compound & space group & case & theory & work function [eV] & observed \\
\hline
(11-1) Nb$_{2}$O$_{6}$Sc surface & P2$_{1}$/c & - & DFT (r2SCAN) & 4.41 & - \\
(110) CuMn surface & P4/mmm & - & DFT (r2SCAN) & 4.02 & - \\
(01-14) AlLa$_{2}$MnSi$_{2}$ surface & P-3m1 & - & DFT (r2SCAN) & 3.58 & - \\
(110) HfOs surface & Pm-3m & - & DFT (r2SCAN) & 4.54 & - \\
(211) AlCo$_{4}$Mn$_{3}$ surface & Im-3m & - & DFT (r2SCAN) & 4.21 & - \\
(0001) Mn$_{3}$Si surface & P6$_{3}$/mmc & - & DFT (r2SCAN) & 4.39 & - \\
(10-13) IrMn$_{3}$ surface & P6$_{3}$/mmc & - & DFT (r2SCAN) & 4.21 & - \\
(101) N$_{5}$Ti$_{2}$V$_{3}$ surface & C2/m & - & DFT (r2SCAN) & 3.03 & - \\
(10-11) In$_{2}$Sb$_{2}$Te$_{3}$ surface & R-3m & - & r2SCAN+rVV10 & 5.18 & - \\
YCuAu2 & Pmmn & (201) surface & r2SCAN+rVV10 & 4.04 & - \\
CoSi & P21/c & (010) surface, no spin & DFT (r2SCAN) & 4.72 & CoSi (P213): work function = 4.87 eV (polycrystal) \\
(100) Ge$_{2}$Pt$_{3}$ surface & Pnma & - & DFT (r2SCAN) & 4.89 & - \\
(114) Cr$_{2}$Mn$_{2}$Mo surface & I4/mmm & - & r2SCAN+rVV10 & 4.13 & - \\
(112) In$_{2}$NbV$_{5}$ surface & P-4m2 & - & DFT (r2SCAN) & 4.06 & - \\
(111) Co$_{2}$CuGa$_{4}$ surface & P4/mmm & - & DFT (r2SCAN) & 4.39 & - \\
(10-16) Ga$_{3}$Pd$_{4}$Y surface & P6$_{3}$/mmc & - & DFT (r2SCAN) & 4.18 & - \\
D03 Ta3W & Fm-3m & (331) surface & DFT (r2SCAN) & 4.32 & - \\
(100) Ba$_{3}$O$_{12}$Ta$_{4}$ surface & P4/mmm & - & DFT (r2SCAN) & 1.89 & - \\
(112) FeMn$_{3}$ surface & Immm & - & DFT (r2SCAN) & 4.62 & - \\
(11-24) NiAs-type MnSb surface & - & - & DFT (r2SCAN) & 4.37 & - \\
(100) Cu$_{4}$MgZr surface & F-43m & - & DFT (r2SCAN) & 4.02 & - \\
orthorhombic Au1 Te3 Y4 & Cmmm, #65 & (201)-oriented surface & r2SCAN+rVV10 & 3.23 & - \\
(001) AuCoMn$_{4}$ surface & P4$_{2}$/mmc & - & DFT (r2SCAN) & 3.55 & - \\
(001) Ni$_{5}$SbSe$_{2}$ surface & I4/mmm & spin-unpolarized & DFT (r2SCAN) & 4.84 & - \\